First-principles data

1. Pb2SbCl in No. 156: GGA-PBE effective mass of electrons 0.35 mₑ